Simulation summary

HSE06 on r²SCAN geometries run on CSi (F-43m), N interstitial at the C-core 90° Shockley partial dislocation, Burgers vector 1/6⟨112⟩, line along ⟨110⟩, glide plane (111), core structure: glide set, with the double-period reconstruction, one defect per 12.3 Å of line (remark: not checked against measurements) finished: most stable charge state (at the core, Fermi level at mid-gap) = 0.00 e, most stable charge state (in the bulk, Fermi level at mid-gap) = 1 e, transition level above the bulk valence band (+1/0, at the core) = 0.95 eV, transition level above the bulk valence band (+3/+1, in the bulk) = 0.87 eV, transition level above the bulk valence band (+1/0, in the bulk) = 1.12 eV, transition level above the bulk valence band (0/-1, in the bulk) = 2.20 eV
HSE06 on r²SCAN geometries run on Si (Fd-3m), Ni_Si at the 60° perfect dislocation, Burgers vector 1/2⟨110⟩, line along ⟨110⟩, glide plane (111), core structure: glide set, with a 5/7 ring and its core atoms paired along the line, one defect per 15.4 Å of line (remark: not checked against measurements) finished: most stable charge state (at the core, Fermi level at mid-gap) = 0.00 e, most stable charge state (in the bulk, Fermi level at mid-gap) = -1 e, transition level above the bulk valence band (+1/0, in the bulk) = 0.12 eV, transition level above the bulk valence band (0/-1, in the bulk) = 0.57 eV, transition level above the bulk valence band (-1/-2, in the bulk) = 1.09 eV